Calculated properties

According to PBEsol+DMFT, alabandite (manganese sulfide) has a calculated energy band gap of 1.10 eV.
According to r²SCAN+D3(BJ), In substituting for Ta in Ba4Ta2O9 (space group P63/m) (1 in 4) has a calculated maximum gap around the Fermi energy of 3.742 eV and a calculated E$_{LUMO}$ − E$_{HOMO}$ of 0.277 eV.
At the DFT-PBEsol level, a neutral N-on-P antisite (next to 4 Al) in Al$_2$In$_2$NP$_3$ (space group P3m1, No. 156) (32-atom simulation cell) shows a calculated E$_{LUMO}$ − E$_{HOMO}$ of 0.000 eV.
At the PBEsol+DMFT level, Hf substituting for Ta in Ta2Mn3Ge (space group R-3m) (1 in 8) shows a largest local d moment surviving at long times in the paramagnet of 1.249 μ_B and a largest instantaneous d-shell magnetic moment of 2.325 μ_B.
At the N12 level, KNOF$_2$(100) surface (space group Pnma, No. 62) (13.8-Å-thick slab) (remark: doubtful: it includes the strain energy of another functional's geometry) shows a surface energy σ of 0.11 J/m^2.
At the hybrid DFT (HSE06) level, BiYO$_4$ (space group I4$_1$/amd, No. 141) shows a lattice parameter a of 7.299 Å, a c-axis lattice parameter of 6.964 Å, a density of 6.478 g/cm³, a mean nearest-neighbour (NN) spacing of 2.030 Å and a mean bond length at the Bi site for 4-fold coordination of 1.977 Å.
According to DFT-PBEsol, an Ir-for-Si substitution in B20 iron monosilicide (with 25% iridium) has a total spin moment m$_s$ of the cell of 5.007 μ_B and a largest on-site spin moment of 1.331 μ_B.
According to hybrid DFT (HSE06), indium(I) selenide (space group C2/m, No. 12) has a calculated energy band gap of 0.00 eV.
At the DFT-PBEsol level, tetragonal diiron boride(101) surface (6.4-Å-thick slab) shows an electronic DOS in a window of about ±0.2 eV centered on the Fermi energy of 0.838 states/eV per atom, a spin polarization P close to the Fermi level of -35.26 % and a largest on-site spin moment of 2.464 μ_B.
At the BEEF-vdW level, the (10-11) surface of In (space group P63/m) (8.2 Å film) shows an electronic DOS in a window of about ±0.2 eV centered on the Fermi energy of 0.421 states/eV per atom.
According to DFT (r2SCAN), Sn$_6$Au$_2$Pd(100) surface (space group C2/m, No. 12) (15.1-Å-thick slab) has an electronic DOS in a window of about ±0.2 eV centered on the Fermi energy of 0.458 states/eV per atom.
At the PET-MAD-S 1.6 (machine-learned potential) level, a neutral F interstitial in SnSi11 (space group C222) (24-atom cell, Sn-rich) shows an energy of formation of -1.93 eV.
According to PET-OMat-S (machine-learned potential), an Ag-for-Ir substitution in IrY$_2$Si$_2$ (space group C2/m, No. 12) (sublattice concentration 1/6) has a substitution energy of 1.74 eV.
According to rev-vdW-DF2, TiBrClI (space group P2$_1$/m, No. 11) has a density of 4.136 g/cm³, a mean nearest-neighbour (NN) spacing of 2.539 Å, a lattice parameter a of 6.382 Å, a cell length b of 5.929 Å, a c-axis lattice parameter of 6.823 Å and a conventional-cell β of 115.5 °.
At the BEEF-vdW level, NiBaGe(100) surface (space group P4/nmm, No. 129) (10.3-Å-thick slab) shows an electronic DOS in a window of about ±0.2 eV centered on the Fermi energy of 0.872 states/eV per atom.
According to PBE0, Ca$_5$P$_3$H (space group P6$_3$/mcm, No. 193) has a calculated maximum gap around the Fermi energy of 2.005 eV and a calculated E$_{LUMO}$ − E$_{HOMO}$ of 2.005 eV.
According to PBEsol+DMFT, a Ga-for-Co substitution in Co$_3$FeMg$_2$ (space group R$\bar{3}$m, No. 166) (sublattice concentration 1/12) has a largest local d moment surviving at long times in the paramagnet of 1.970 μ_B and a largest instantaneous d-shell magnetic moment of 2.384 μ_B.
At the DFT (r2SCAN) level, a neutral Si-on-Ge antisite (next to 2 Ge and 2 Sn) in SnGe2Si4 (space group Imm2) (28-atom cell) shows a mean outward relaxation of the nearest neighbours around the defect of -0.034 Å and a maximum host-atom displacement Δr$_{max}$ of 0.035 Å.
At the r²SCAN+rVV10 level, a neutral vacant vanadium site in NiPd$_2$VGe$_2$ (space group P$\bar{4}$m2, No. 115) (supercell size: 24 atoms, reference: pure elements) (remark: doubtful: it includes the strain energy of another functional's geometry) shows an energy of formation of 0.38 eV.
At the r²SCAN+rVV10 level, the (010) surface of Y6PSe3S2 (space group C2/m) (11.8 Å film) shows an electronic DOS in a window of about ±0.2 eV centered on the Fermi energy of 0.419 states/eV per atom.
At the DFT-PBEsol level, a neutral Ni-on-Bi antisite in BiIn$_2$Ni$_3$ (space group P$\bar{6}$m2, No. 187) (36-atom simulation cell) shows an electronic DOS in a window of about ±0.4 eV centered on the Fermi energy of 0.592 states/eV per atom.
At the hybrid DFT (HSE06) level, the (311) surface of Ir2Si (space group Fm-3m) (11.8 Å film) shows a workfunction of 4.77 eV.
At the PET-MAD-S 1.6 (machine-learned potential) level, ScYAs (space group P4/nmm, No. 129) (remark: without LO-TO splitting) shows an ω$_{max}$(Γ) of 287 cm⁻¹.
According to DFT (r2SCAN), a Ga-for-Ge substitution in GeSi$_{12}$C (space group R3m, No. 160) (sublattice concentration 1/4) has an electronic DOS in a window of about ±0.4 eV centered on the Fermi energy of 0.076 states/eV per atom.